First-principles data

crystal, space group, case, theory, mean nearest-neighbour (NN) spacing [Å], distance between the top and bottom atomic planes of the slab [Å], min. internuclear distance [Å]
orthorhombic W2Ti, Fmmm, "(100) surface, 6.3 Å thin film", PBE, 2.627, 4.855, 2.599